* CoNi₃Cu₂ intermetallic [P3̄m1], (0001) facet, 6.1 Å film: r2SCAN work function 5.2 eV
* cubic Rb₃Bi, (1 1 0) facet, 9.5 Å film: r2SCAN+SOC (remark: doubtful) work function 2.4 eV